Computed values

monoclinic lanthanum cobalt germanide (La$_{2}$CoGe) in P2$_{1}$/m; DFT-r2SCAN; unscreened Drude plasma frequency ħω_p: 2.14 eV; minimum Drude plasma frequency over polarization directions: 1.44 eV; lowest plasmon energy: 12.39 eV; percentage of solar radiation absorbed by an opaque slab: 50 %; visible light transmittance of a 10 nm film: 28 %; hyperbolic bandwidth: 0.00 eV
rhombohedral cesium lead chloride (Cs$_{6}$PbCl$_{8}$) in R$\bar{3}$; r2SCAN+rVV10; zz component of the Cs electric-field-gradient tensor in its principal axis system: 3.40 ×10²¹ V/m²; Cs-site field-gradient asymmetry parameter: 0.54; abs(C$_{Q}$) for Cs: 0.282 MHz; highest ν$_{NQR}$(Cs): 0.058 MHz; zz component of the Pb electric-field-gradient tensor in its principal axis system: 2.47 ×10²¹ V/m²; Pb-site field-gradient asymmetry parameter: 0.00
triphylite (LiFePO$_{4}$); r2SCAN+U; heat of formation: -2.3 eV/atom [expt.: formation enthalpy -1616 kJ/mol (triphylite, 298 K)]
tetragonal cesium ruthenium iridium arsenide (CsRuIrAs$_{2}$) in I$\bar{4}$m2; DFT-r2SCAN; V/N: 24 A^3/atom